DFT-r2SCAN predicts that hexagonal Be3ScN3 (P63/mmc) has a G of 176 GPa and a Young's modulus of 414 GPa.
DFT-r2SCAN gives Co3SeS (R3) an atomic volume of 15 Å³ per atom.
BEEF-vdW predicts that a H interstitial in monoclinic Sc2NiGe6 (C2/m) has a H-induced change in net cell magnetic moment (one atom added) of 0.00 Bohr magnetons.
r²SCAN+rVV10 gives cubic HfGa7Sb8 (F-43m) a density of 5.78 g cm⁻³, a formation energy with respect to competing phases of 165 meV per atom, a cohesion energy of 3.25 eV atom⁻¹ and a N(E_F) of 0.31 per eV per atom.